DFT results

* 3R-MoS2 [R3m], -2.4% biaxial strain in the (0001) plane, other dimensions held: rev-vdW-DF2 mean distance to the nearest neighbour 2.395 Å, shortest distance from S to its first shell of neighbours 2.395 Å, longest distance from S to its first shell of neighbours 2.396 Å
* MnIr2Al [Fm-3m], on the lattice of MnCo2Al: r²SCAN mean distance to the nearest neighbour 2.451 Å, mean distance from the Ir site to its 8 nearest neighbours 2.451 Å
* MgMnCo2 [P4/mmm], (001) in-plane biaxial strain of -2.25%, no out-of-plane cell relaxation: r²SCAN mean distance to the nearest neighbour 2.441 Å, shortest distance from Co to its first shell of neighbours 2.380 Å, longest distance from Co to its first shell of neighbours 2.799 Å
* Mg2NiPd [Fm-3m], at the lattice parameters of Mg2NiCu: r²SCAN mean distance to the nearest neighbour 2.656 Å, mean distance from the Pd site to its 8 nearest neighbours 2.656 Å
* VNO [I41md], on the lattice of NbNO: r²SCAN mean distance to the nearest neighbour 1.812 Å, mean distance from the V site to its 5 nearest neighbours 1.983 Å
* Cs2RbRhF6 [R-3], +2.25% shear strain between [11-20] and [0001]: GGA-PBEsol mean distance to the nearest neighbour 2.269 Å, shortest distance from Rb to its first shell of neighbours 2.592 Å, longest distance from Rb to its first shell of neighbours 2.660 Å
* ScPtSb [F-43m], at the lattice parameters of YPtSb: GGA-PBEsol mean distance to the nearest neighbour 2.827 Å, mean distance from the Sc site to its 4 nearest neighbours 2.827 Å
* RhP2 [P21/c], on the lattice of AgP2: r²SCAN mean distance to the nearest neighbour 2.263 Å, mean distance from the Rh site to its 5 nearest neighbours 2.542 Å
* MgAg2Al2 [C2/m], (001) in-plane biaxial strain of +3.6%, no out-of-plane cell relaxation: r²SCAN mean distance to the nearest neighbour 2.803 Å, shortest distance from Ag to its first shell of neighbours 2.747 Å, longest distance from Ag to its first shell of neighbours 3.105 Å
* AgGeSeS2 [C2/m], +3% biaxial strain in the (001) plane, other dimensions held: r2SCAN+D3(BJ) mean distance to the nearest neighbour 2.317 Å, shortest distance from Ag to its first shell of neighbours 2.502 Å, longest distance from Ag to its first shell of neighbours 2.604 Å
* K2PbSe2O8 [R-3m], (11-20) in-plane biaxial strain of -2.4%, no out-of-plane cell relaxation: r²SCAN mean distance to the nearest neighbour 1.858 Å, shortest distance from O to its first shell of neighbours 1.635 Å, longest distance from O to its first shell of neighbours 1.648 Å
* GaBAs2 [P3m1], +2.4% biaxial strain in the (0001) plane, other dimensions held: r²SCAN mean distance to the nearest neighbour 2.212 Å, shortest distance from B to its first shell of neighbours 2.098 Å, longest distance from B to its first shell of neighbours 2.273 Å
* Cs2GeCl5I [I4mm], (110) in-plane biaxial strain of +1.5%, no out-of-plane cell relaxation: r²SCAN mean distance to the nearest neighbour 2.686 Å, shortest distance from Cl to its first shell of neighbours 2.293 Å, longest distance from Cl to its first shell of neighbours 2.336 Å
* Na3Ag2AuF6 [C2/m], +1.6% biaxial strain in the (001) plane, other dimensions held: r²SCAN mean distance to the nearest neighbour 2.098 Å, shortest distance from Ag to its first shell of neighbours 2.078 Å, longest distance from Ag to its first shell of neighbours 2.078 Å
* TaPdCu [P-6m2], on the lattice of TaNiCu: r²SCAN mean distance to the nearest neighbour 2.476 Å, mean distance from the Pd site to its 11 nearest neighbours 2.625 Å
* CsRb2TaSe4 [I-42m], at the lattice parameters of CsRb2TaPo4: r²SCAN mean distance to the nearest neighbour 2.917 Å, mean distance from the Se site to its first shell of neighbours 2.421 Å
* t-hafnium oxide, (100) in-plane biaxial strain of +2.4%, no out-of-plane cell relaxation: r²SCAN mean distance to the nearest neighbour 2.059 Å, shortest distance from O to its first shell of neighbours 2.052 Å, longest distance from O to its first shell of neighbours 2.075 Å
* Rb2SrMgBi2 [P-4m2], at the lattice parameters of Cs2SrMgBi2: HSE06 mean distance to the nearest neighbour 3.530 Å, mean distance from the Rb site to its 13 nearest neighbours 4.297 Å
* MgGaAlSeS2Te [P1], +1.6% biaxial strain in the (001) plane, other dimensions held: r²SCAN mean distance to the nearest neighbour 2.381 Å, shortest distance from S to its first shell of neighbours 2.274 Å, longest distance from S to its first shell of neighbours 2.515 Å
* Li2BaSnTe2Se2 [Fmm2], at the lattice parameters of Li2SrSnTe2Se2: GGA-PBEsol mean distance to the nearest neighbour 2.708 Å, mean distance from the Ba site to its 8 nearest neighbours 3.375 Å
* Ca2FeAgO6 [R-3], on the lattice of Sr2FeAgO6: GGA-PBEsol mean distance to the nearest neighbour 1.993 Å, mean distance from the Ca site to its 9 nearest neighbours 2.627 Å
* RbIrS2 [R3m], at the lattice parameters of CsIrS2: r²SCAN mean distance to the nearest neighbour 2.664 Å, mean distance from the Rb site to its 16 nearest neighbours 3.703 Å
* GaBNP [P3m1], (0001) in-plane biaxial strain of -3.6%, no out-of-plane cell relaxation: GGA-PBEsol mean distance to the nearest neighbour 1.739 Å, shortest distance from N to its first shell of neighbours 1.561 Å, longest distance from N to its first shell of neighbours 1.561 Å
* Ca2AuO2Br [R-3m], -4.5% biaxial strain in the (0001) plane, other dimensions held: r²SCAN mean distance to the nearest neighbour 2.228 Å, shortest distance from O to its first shell of neighbours 2.001 Å, longest distance from O to its first shell of neighbours 2.180 Å